Computed values

## SiO<sub>2</sub>/Si(001) (model 3), Si dangling bond (backed by three Si, a centre of the Pb family) near the interface, 0.9 Å into the Si from interface 1, total charge 0, reaction: Si-H + HF → Si-F + H2
r2SCAN+rVV10 results
remark: one path at one site in one model; the products have a lower arrangement; not checked against measurements
energy of the final state with respect to the neutral passivated site alone and a free HF molecule: -0.90 eV